First-principles data

Formula; Space group; Case; Functional; Remark; WF shift vs. the pristine surface [eV]
Al; No. 225; Si solute atom at the (111) surface, unreconstructed stepped (332) surface, 13.1 Å wide terraces, close-packed B steps with triangular microfacets, one step-edge Al replaced by Si every 8.5 Å along the edge; PBEsol; converged only to about 0.04 eV; 0.05
W; Im-3m; solute Mn on the (110) surface, unreconstructed, with the step along [1-11], on the vicinal (5 4 -1) surface with terraces 11.6 Å wide, one Mn per 8.2 Å of step, with Mn in place of a step-edge W atom; PBEsol; converged only to about 0.04 eV; -0.03